{"formula": "GaN4ScY2", "sg": "#160", "case": "Pb_Ga center, 1 in 4", "xc": "DFT-PBEsol", "substitutional energy [eV]": 2.61}
{"formula": "NbMoSSe3", "sg": "P3m1", "case": "Br substituting for Se (site 1 of 3), 1 in 12", "xc": "PET-MAD-S 1.6 (machine-learned potential)", "remark": "doubtful: it includes the strain energy of another functional's geometry", "substitutional energy [eV]": 0.58}